DFT results

## WGeSi (I4mm)
DFT (PBEsol) results
formation energy: -0.22 eV per atom

## Li<sub>16</sub>Sb<sub>2</sub>N<sub>8</sub>O (No. 148)
SevenNet-0 (machine-learned potential) results
formation energy: -0.60 eV per atom

## Cr2WVN4 (P3m1)
MACE-MPA-0 (machine-learned potential) results
formation energy: -0.56 eV per atom

## LaIr<sub>3</sub>GeSi (No. 191)
r2SCAN meta-GGA results
remark: doubtful: it includes the strain energy of another functional's geometry
formation energy: -0.89 eV per atom

## tantalum arsenide (No. 194)
PET-OMat-S (machine-learned potential) results
formation energy: -0.41 eV per atom

## Mn<sub>2</sub>PtNi<sub>5</sub> (No. 123)
PET-OMat-S (machine-learned potential) results
formation energy: -0.18 eV per atom

## PdAuZn<sub>2</sub>Ge<sub>2</sub> (No. 160)
DFT (PBEsol) results
formation energy: -0.18 eV per atom

## Fe<sub>2</sub>Co<sub>4</sub>PbSi (No. 166)
MACE-MPA-0 (machine-learned potential) results
formation energy: -0.01 eV per atom

## Al4PAs3 (R3m)
MACE-MPA-0 (machine-learned potential) results
formation energy: -0.51 eV per atom

## anti-NiAs-type niobium nitride
DFT-LDA results
formation energy: -1.38 eV per atom
experiment: NbN (phase not stated): formation enthalpy = -59 kcal/mol (298 K)

## TiNbN2 (I41/amd)
DFT (PBE) results
remark: doubtful: it includes the strain energy of another functional's geometry
formation energy: -1.35 eV per atom

## Ni<sub>3</sub>Pd (No. 59)
SevenNet-l3i5 (machine-learned potential) results
formation energy: 0.01 eV per atom

## Sc<sub>2</sub>CuGa<sub>8</sub> (No. 123)
r2SCAN meta-GGA results
formation energy: -0.39 eV per atom

## HfSiZr<sub>2</sub>O<sub>8</sub> (No. 121)
DFT (PBE) results
formation energy: -3.28 eV per atom

## NbZr<sub>4</sub>N<sub>5</sub> (No. 71)
vdW-DF-cx results
remark: doubtful: it includes the strain energy of another functional's geometry
formation energy: -2.03 eV per atom

## Ba<sub>2</sub>InSbSe<sub>5</sub> (No. 36)
r2SCAN meta-GGA results
remark: doubtful: it includes the strain energy of another functional's geometry
formation energy: -1.37 eV per atom

## Ag<sub>2</sub>CdPb (No. 25)
SevenNet-l3i5 (machine-learned potential) results
formation energy: 0.04 eV per atom

## SnGe<sub>3</sub> (No. 63)
PET-OMat-S (machine-learned potential) results
formation energy: 0.03 eV per atom

## GdRu<sub>4</sub>In<sub>2</sub>Sn<sub>4</sub> (No. 121)
PBE+U results
formation energy: -0.16 eV per atom

## NbWTaSi<sub>6</sub> (No. 107)
r2SCAN meta-GGA results
formation energy: -0.36 eV per atom

## Cu<sub>2</sub>SSe (No. 99)
r2SCAN meta-GGA results
remark: doubtful: it includes the strain energy of another functional's geometry
formation energy: -0.12 eV per atom

## V<sub>3</sub>GeO<sub>8</sub> (No. 5)
PBE+U results
formation energy: -2.21 eV per atom

## CdMnSe<sub>2</sub> (No. 6)
r2SCAN meta-GGA results
formation energy: -0.84 eV per atom

## GaAlN<sub>2</sub> (No. 156), P3m1 order with 17% unlike pairs
DFT (PBE) results
remark: doubtful: it includes the strain energy of another functional's geometry
formation energy: -1.06 eV per atom